{"compound": "Cd3HgZnS5", "space_group": "R3m", "method": "Stillinger-Weber (force field)", "volume [Å³ per atom]": 23.8}
{"compound": "TaZn7", "space_group": "Fm-3m", "system": "In substituting for Zn (next to 12 Zn), 1 in 28", "method": "SG4", "density of states within about 0.4 eV of the Fermi level [states/eV per atom]": 0.334}
{"compound": "ordered Sn0.5Ge0.5S0.75Se1.25", "system": "free-standing 2D crystal", "method": "r2SCAN meta-GGA", "remark": "doubtful", "ionization potential [eV]": 6.40}
{"compound": "Sc5HfN6", "space_group": "C2/m", "method": "BEEF-vdW", "density of states within about 0.4 eV of the Fermi level [states/eV per atom]": 0.128}
{"compound": "NbPt7", "space_group": "P-1", "method": "HSE06 hybrid DFT", "calculated band gap [eV]": 0.00}
{"compound": "Mg4Ag3 (100) surface", "space_group": "#139", "system": "6.6 Å thick", "method": "r2SCAN meta-GGA", "surface energy [J/m²]": 1.03}
{"compound": "La2Rh4AuAs3", "space_group": "P-4m2", "method": "HSE06 hybrid DFT", "density of states within about 0.4 eV of the Fermi level [states/eV per atom]": 0.384}
{"compound": "Ti2Nb4CN5", "space_group": "#1", "system": "point defect V_Ti[0] (next to 6 N), relative to the pure elements, supercell of 36 atoms", "method": "SevenNet-l3i5 (machine-learned potential)", "defect formation energy [eV]": 2.16}